DFT results

Compound	Symmetry	System	Method	Remark	Result
SrTiO3	-	N migration by the vacancy mechanism, tetragonal, on O's site, paired with a vacancy of O, charge +1	r²SCAN	The test that the top is a first-order saddle didn't settle; this method missed its lab check	E_mig for diffusion in three dimensions 1.48 eV
W (wolfram)	-	diffusion of W-site Ge via W vacancies	r²SCAN	-	barrier to long-range migration in three dimensions 2.26 eV; energy of the highest saddle point for an impurity jump 0.20 eV; activation energy for diffusion 5.30 eV; vacancy formation energy 3.67 eV; binding energy of the solute-vacancy pair (positive when bound) 0.64 eV
Mg6PdO8	Fm-3m, cubic	Mg hopping between interstitial positions, ion charge: 2, path: the easiest	r2SCAN on a learned potential's paths	-	diffusion barrier 2.39 eV
MgO (magnesium monoxide)	-	diffusion of O-site Cl via O vacancies, q=+1	RPA+ on r2SCAN's orbitals	At the highest saddle the closed shell isn't the lowest electronic state; this method missed its lab check	E_mig for diffusion in three dimensions 4.88 eV
tetragonal dimagnesium titanate	-	Mg hopping between interstitial positions, ion charge: 2, path: the easiest	r2SCAN on a learned potential's paths	-	diffusion barrier 0.25 eV
HfZrO4	-	Fe migration by the interstitial mechanism, ordered ferroelectric, charge +3, unpaired electrons: 1	HSE	If the spin changes on the way, to 3 unpaired electrons, the barrier in r2SCAN in the smaller cell could be as low as 2.37 eV; If the spin changes on the way, to 5 unpaired electrons, the barrier in r2SCAN could be as low as 2.23 eV; If the spin changes on the way, to 5 unpaired electrons, the barrier in HSE06 could be as low as 2.06 eV; In earlier runs, with structures that HSE06 relaxed itself, its barrier was 3.26 eV, so r2SCAN's may not suit this or the later methods; this method missed its lab check	energy barrier to migration along [1 0 0] 3.43 eV
ZnS	-	Sn migration by the interstitial mechanism, zinc-blende, charge +2	RPA+ on HSE06's orbitals	In r2SCAN a form with the displaced host atom further from the guest, or the host further rearranged, lies up to 0.2 eV below the lowest compact form; this method missed its lab check	E_mig for diffusion in three dimensions 0.43 eV
BAs (boron monoarsenide)	F-43m, cubic	Ca hopping between interstitial positions, zinc-blende, q=+2	HSE	-	barrier to long-range migration in three dimensions 2.40 eV